Simulation summary

formula; symmetry; functional; remark; net magnetic moment [μB/atom]
Tb2Ni6ZnAl8Si; Cmmm; r²SCAN; 4f moments left out; 0.00
Cs2Li2HfO4; C2/m; HSE; -; 0.00
La4Ga3AlO12; P-1; HSE; -; 0.00
neodymium bismuth oxide (Nd14Bi6O15); Immm; r2SCAN+rVV10; 4f moments left out; 0.00
calcium silver nitride (Ca2AgN); P2_1/m; r²SCAN; -; 0.00
K4TeO5; I4; r²SCAN; -; 0.00
rock-salt LuS; Fm-3m; r²SCAN; -; 0.00
SrCu8Au4Zn; I4/mcm; r²SCAN; -; 0.00
MoBO3; C2/c; r2SCAN+U; -; 0.00
Hf-Ti-Pt-Zn compound Hf2TiPt3Zn3; Cmcm; GGA-PBEsol; -; 0.00
ordered Sn0.75Ge0.25O; R3; r2SCAN+rVV10; -; 0.00
Y8CoAl7W8O48; P1; r2SCAN+rVV10; -; 0.00